formula & symmetry & case & functional & remark & result \\
\hline
Ta2Mn3Ge & R-3m & Nb substituting for Ta, 1 in 8 & r2SCAN & - & length of lattice vector a 4.914 Å; c-axis lattice parameter 12.00 Å; avg. dopant–NN distance (16 neighbors) 2.914 Å; atomic volume change ΔΩ/Ω0 0.246 % \\
CsLiPbSe2 & C2/m & - & HSE03+SOC & - & calculated lowest direct bandgap 1.910 eV; hole effective mass mh* harmonically averaged over directions 1.495 mₑ \\
NiCuAl3 & - & (11-20)-cut slab, ~8 Å thick & r2SCAN & - & mean density of states in a window of roughly ±0.2 eV centred on EF 0.460 states/eV per atom \\
LaMnNP & P4/nmm & neutral missing phosphorus atom (v_P), 32-atom cell, μi = μi(pure element) & SevenNet-l3i5 (machine-learned potential) & - & defect formation energy 2.82 eV \\
NbCo4Ni & F-43m & niobium-site tungsten (W_Nb), 1 in every 4 substituted & mBEEF & - & mean density of states in a window of roughly ±0.4 eV centred on EF 0.954 states/eV per atom; near-EF spin polarization -51.91 %; net spin magnetic moment per cell 23.29 μ_B; largest local magnetic moment (spin contribution) 1.690 μ_B \\
Ge3SiC4 & Pm & Sn substituting for Si, 1 in 4 & SG4 & - & mean density of states in a window of roughly ±0.4 eV centred on EF 0.247 states/eV per atom \\
AgInBi & F-43m & neutral Ag vacancy, 24-atom cell & r2SCAN & - & mean density of states in a window of roughly ±0.4 eV centred on EF 0.513 states/eV per atom \\
TiNiGe & - & (110)-cut slab, roughly 8 angstroms thick, using the ordered phase's crystallographic axes & rMS-RPBEl & - & electron affinity 3.82 eV \\
CrRh8 & - & (100)-cut slab, t_film ≈ 8 Å, surface ∥ parent {110}_cubic, outermost Rh → Co & r2SCAN & - & mean density of states in a window of roughly ±0.2 eV centred on EF 1.134 states/eV per atom; near-EF spin polarization 2.87 %; largest local magnetic moment (spin contribution) 2.438 μ_B \\
CaY2SnO6 & R3 & Sc substituting for Ca, 1 in 4 & HSE06 & - & calculated largest gap near EF 4.844 eV; calculated occupied-unoccupied gap 0.000 eV \\
In3Se2 & Fdd2 & - & HSE06 & doubtful: it includes the strain energy of another functional's geometry & formation energy from the elements -0.35 eV atom⁻¹ \\
Sc2SbBi & Pbcm & (100) surface, 8.3 Å film & HISS & doubtful & electron affinity 4.24 eV \\